compound & symmetry & case & method & remark & bulk modulus [GPa] & observed \\
\hline
Zr2WSi2 & P4/mbm & - & PET-OMat-S (machine-learned potential) & - & 164 & - \\
rhombohedral Al$_{4}$Te$_{2}$SeS & R3m & - & rVV10 & - & 30 & - \\
orthorhombic Ca$_{2}$MgZnGa$_{4}$Al$_{2}$ & C222 & - & HSE06 & - & 60 & - \\
Ni3Au2Bi & P-6m2 & - & GGA-PBEsol & - & 138 & - \\
rhombohedral In$_{3}$AlPSb$_{3}$ & R3m & - & MACE-MPA-0 (machine-learned potential) & - & 46 & - \\
hexagonal Lu$_{2}$TeSeH$_{2}$ & P-6m2 & m/n superlattice, m = 1, n = 1 & LDA & - & 95 & - \\
hexagonal ZrTaP & P-62m & - & MACE-MPA-0 (machine-learned potential) & - & 201 & - \\
trigonal Pt$_{3}$In$_{2}$Cu & P-3m1 & - & GGA-PBEsol & - & 163 & - \\
monoclinic Mg$_{2}$Sc$_{2}$MoWO$_{8}$ & C2/m & - & GGA-PBEsol & not the ground state & 169 & - \\
orthorhombic TaWTi$_{2}$C$_{4}$ & Pmm2 & - & PET-OMat-S (machine-learned potential) & - & 254 & - \\
In7Pb2 & P-31m & - & PET-OMAD-S (machine-learned potential) & - & 42 & - \\
TaTi3C2N2 & P3m1 & - & PET-OMAD-S (machine-learned potential) & - & 260 & - \\
monoclinic MgSb$_{2}$O$_{6}$ & C2/m & - & SevenNet-l3i5 (machine-learned potential) & - & 95 & - \\
TiSn3S6Se2 & C2/m & - & PET-OMat-S (machine-learned potential) & - & 38 & - \\
monoclinic Ag$_{2}$Au$_{4}$In & Cm & - & PET-OMAD-S (machine-learned potential) & - & 128 & - \\
tetragonal Ca$_{4}$MgAg & P4/mmm & - & GGA-PBEsol & - & 25 & - \\
tetragonal AgAu$_{2}$In & P4/mmm & - & r²SCAN & - & 113 & - \\
monoclinic CsScTe$_{2}$ & C2/c & - & PET-OMAD-S (machine-learned potential) & - & 10 & - \\
fluorite-type SrCl$_{2}$ & Fm-3m & - & r²SCAN & - & 38 & bulk modulus = 36.2 GPa \\
cubic ZrCoPtZn & F-43m & - & HSE06 & - & 153 & - \\
tetragonal V$_{7}$Ir & I4/mmm & - & GGA-PBEsol & - & 229 & - \\
tetragonal Y$_{2}$CuZnSb$_{2}$O$_{2}$ & P-4m2 & - & MACE-MPA-0 (machine-learned potential) & - & 77 & - \\
cubic MgRuNiAl & F-43m & - & PET-OMat-S (machine-learned potential) & - & 145 & - \\
orthorhombic LiMg$_{2}$Hf$_{3}$Ir$_{6}$ & Immm & - & PET-OMat-S (machine-learned potential) & - & 176 & - \\